Formula & Case & Functional & Remark & Mean adsorption energy per H atom relative to gaseous ½ H2, negative if exothermic [eV] \\
\hline
layer of atomic H on the ferromagnetic Ni(111) surface & 14.7 H atoms per nm² & r2SCAN+rVV10 on rescaled rev-vdW-DF2 geometries & the same calculation in rev-vdW-DF2 missed its lab check on pure metals & -0.61 \\